interstitial O near the interface of monoclinic HfO2(001) on amorphous SiO2, 2.1 Å into the monoclinic HfO2 from interface 1, bonded to 1 O at charge +2, bonded to 1 Hf + 2 Si at charge -2 / DFT-r2SCAN (remark: one site in one model; shallow levels aren't counted; includes a wider rearrangement of the stack; the defect moves or rebonds away from this site; its depth differs with its charge) / q_stable at E_F = E_VBM of monoclinic HfO2: 2 e / stable charge state at E_F = E_CBM of monoclinic HfO2: -2 e